Simulation summary

Formula, System, Theory, Remark, Zn 1s BE shift (initial state only) vs. mean Zn BE of the defect-free film [eV]
amorphous InGaZnO4 (cooled at 3 K/ps), "Zn atom (neighbours O at 1.88, 1.89, 2.01 and 2.36 Å; nearest metal In at 3.13 Å), defect-free, quenched sample 3", r2SCAN, not checked against measurements; a learned potential made the glass, 0.24